| Crystal | Case | Theory | Remark | Result |
|---|---|---|---|---|
| reaction of adsorbed cyclo[C(O)CCHCHCHCHCHCH] with adsorbed O to adsorbed cyclo[C(O)CCCHCHCHCHCH] and OH on Cu(111) | - | optB88-vdW//rev-vdW-DF2 | not checked against measurements | reaction energy (each species adsorbed separately) 0.19 eV |
| Al(N(CH3)2)I2* → Al(N(CH3)2)I* + I* on the Al-terminated γ-TiAl(110) surface | - | optB88-vdW//rev-vdW-DF2 | this method puts whole depositions too far uphill | reaction energy (each species adsorbed separately) -0.01 eV |
| SiI2(ads) → SiI(ads) + I(ads) on Si-terminated Mo3Si(110) | - | rev-vdW-DF2 | not checked against measurements | reaction energy (each species adsorbed separately) 0.02 eV |
| amorphous SiO2 after drying, with exposed, strained Si and a free OH coverage of 1.4 per nm² | reaction Mo(CO)6 → Mo(CO)5* + CO, 1.45 nm² cell | HSE06-D3(BJ)//r2SCAN+rVV10 | not checked against measurements; one patch of a glass that a learned potential made; the slab has a lower form | reaction energy (from the separated reactants to the adsorbed products) 0.09 eV; reaction energy (from the separated reactants to the separated products) 0.43 eV; desorption energy of the gaseous product 0.34 eV |
| CH3C(CH3)NCHCH(ads) → CH3CCH3(ads) + CHCHN(ads) on NiSi2(111) with Si termination | - | rev-vdW-DF2 | not checked against measurements | reaction energy (each species adsorbed separately) 0.37 eV |
| the reaction Al(CH3CH(CH2)CH3)I2* → Al(CH3CH(CH2)CH3)I* + I* on Al-terminated Al3Ti(110) | - | rev-vdW-DF2 | this method puts whole depositions too far uphill; an adsorbate has partly split | reaction energy (each species adsorbed separately) 0.03 eV |
| reaction Zr(N(CH3)2)2* → Zr(N(CH3)2)* + N(CH3)2* on Si-terminated ZrSi2(021) (axes c < a < b) | - | rev-vdW-DF2 | this method puts whole depositions too far uphill | reaction energy (each species adsorbed separately) -0.43 eV |
| NH2/NH-terminated amorphous Si3N4 (4.3 NH2/nm², 4.3 NH/nm²) | reaction [C4H11N]* + HfCl4 → [C4H11N]·HfCl4* at a full inhibitor layer of butylamine (bound by BuNH2 → C4H11N*; 1.7 per nm²), 1.16 nm² cell | ωB97M-V//r2SCAN+rVV10 | not checked against measurements; its edge-sharing tetrahedra may be unusually reactive; one patch of a glass that a learned potential made; the reference layer relaxed to a lower form; the separated products may be too high; the slab has a lower form | reaction energy (from the separated reactants to the separated products) 0.72 eV |
| bare W(110) | reaction MoCl5 → MoCl4* + Cl* at a full inhibitor layer of 1,3-diisopropylimidazol-2-ylidene (bound by IiPr → C9H15N2* + ½ H2; 1.3 per nm²), 1.48 nm² cell | optB88-vdW//r2SCAN+rVV10 | not checked against measurements; other bonds change too; the inhibitors move aside, over an unknown barrier | reaction energy (from the separated reactants to the adsorbed products) -6.02 eV |
| Mo(NH2)F* → Mo(NH2)* + F* on the Mo/N-terminated β-Mo2N(001) surface | - | rev-vdW-DF2 | this method puts whole depositions too far uphill | reaction energy (each species adsorbed separately) 0.79 eV |
| otherwise hydrogen-terminated Si(001) 2x1 surface | reaction GaCl3(g) → GaCl2* + Cl* (dissociative adsorption; GaCl2 goes to the Ge atom and Cl to the Si atom) at the two atoms of one dimer (bare Si and bare Ge), 2.36 nm² cell | HSE06-D3(BJ)//r2SCAN+rVV10 | not checked against measurements | reaction energy (from the separated reactants to the product) -2.77 eV |
| CHNC(CH3)NC* dissociation into CH3C(N)NC* and CH* on Ir(111) | - | optB88-vdW//rev-vdW-DF2 | not checked against measurements | reaction energy (each species adsorbed separately) 0.11 eV |
| Al2O3(0001) (α phase, bare surface) | etch step (*F)2(*O)3AlF → the surface without it + AlF3(g) (AlF3 leaving; once the site has reacted with 3 HF), 1.37 nm² cell | rev-vdW-DF2//r2SCAN+rVV10 | not checked against measurements; it's only for a move to another site; other bonds change too | reaction energy (to the adsorbed products, before desorption) 1.19 eV |
| amorphous phase of Si2N2O | reaction Si-O + H2 → Si-H + H-O of one molecule with one Si-O bond, at one 1.63 Å bond picked for a low transition state, with the attacked Si bonded to 3 O and 1 N, and the leaving O to 2 Si at an angle of 120° to the bond | r2SCAN on r2SCAN+rVV10 geometries | the same calculation in r2SCAN+rVV10 missed its lab check on reaction energies; a learned potential made the glass; the attacked bond doesn't fully break | reaction energy (from the free gas and the empty glass, negative if favourable) 0.51 eV |
| Ru–CH3C(CH2)CC(CH2)CH3 bond cleavage in adsorbed Ru(CH3C(CH2)CC(CH2)CH3) on Ru(10-11), with both fragments staying adsorbed | - | RPBE//rev-vdW-DF2 | this method puts whole depositions too far uphill | reaction energy (each species adsorbed separately) -0.52 eV |
| organosilica glass (SiCOH) with Si:CH3 = 3:2 (model composition Si27C18O45H54) | reaction Si-O + HCl → Si-Cl + H-O of one molecule with one Si-O bond, at one 1.62 Å bond picked as typical, with the attacked Si bonded to 4 O, and the leaving O to 2 Si at an angle of 145° to the bond | r2SCAN+rVV10 | this method missed its lab check on reaction energies; the glass is a bond-switching model | reaction energy (from the free gas and the empty glass, negative if favourable) 0.52 eV |
| *WOCl4 + *SiI3 → *WOCl3 + *SiClI3 on Si-terminated tetragonal-phase WSi2(112) | - | r2SCAN+rVV10//rev-vdW-DF2 | this method puts whole depositions too far uphill; the surface itself rearranges; an adsorbate has partly split | reaction energy (each species adsorbed separately) 0.12 eV |
| reaction Cu(CH3)* → Cu* + CH3* on Al-terminated θ-CuAl2(001) | - | r2SCAN+rVV10//rev-vdW-DF2 | this method puts whole depositions too far uphill; the surface itself rearranges | reaction energy (each species adsorbed separately) -0.21 eV |
| otherwise hydrogen-terminated Si(001) 2x1 surface | reaction SnCl4(g) → SnCl3* + Cl* (dissociative adsorption) at neighbouring atoms of two dimers in one row (bare Si and bare Si), 2.36 nm² cell | HSE06-D3(BJ)//r2SCAN+rVV10 | not checked against measurements | reaction energy (from the separated reactants to the product) -3.67 eV |
| non-crystalline HfO2 with an areal fluorine density of 6.7 atoms nm⁻² | reaction F* + BuSH → SBu* + HF (BuSH = butanethiol), 1.19 nm² cell | rev-vdW-DF2//r2SCAN+rVV10 | not checked against measurements; one patch of a glass that a learned potential made; other bonds change too; the slab has a lower form | reaction energy (from the separated reactants to the adsorbed products) -0.37 eV; reaction energy (from the separated reactants to the separated products) 0.70 eV; desorption energy of the gaseous product 1.07 eV |
| clean C54-TiSi2(001) | reaction MoO2Cl2 → MoO2Cl* + Cl* at a full inhibitor layer of aniline (bound by aniline → C6H6N* + H*; 4.5 per nm²), 1.57 nm² cell | optB88-vdW//r2SCAN+rVV10 | not checked against measurements; other bonds change too; the slab has a lower form | reaction energy (from the separated reactants to the adsorbed products) -0.79 eV |
| reaction Mo(EtCp)2* + O* → Mo(EtCp)* + cyclo[C(CH2CH3)(O)CHCHCHCH]* on Mo(110) | - | rev-vdW-DF2 | this method puts whole depositions too far uphill | reaction energy (each species adsorbed separately) 1.57 eV |
| Al(C2H5)Cl2(ads) → Al(C2H5)Cl(ads) + Cl(ads) on Al-terminated Al3Ta(110) | - | r2SCAN+rVV10//rev-vdW-DF2 | this method puts whole depositions too far uphill | reaction energy (each species adsorbed separately) 0.53 eV |
| m-ZrO2(-111) hydroxylated with 4.5 bridging OH nm⁻² | reaction O-H* + Mo(PhEt)2 → O-Mo(PhEt)(PhEt·H)* (Mo(PhEt)2 = bis(ethylbenzene)molybdenum), 1.33 nm² cell | optB88-vdW//r2SCAN+rVV10 | not checked against measurements | reaction energy (from the separated reactants to the adsorbed products) -0.76 eV |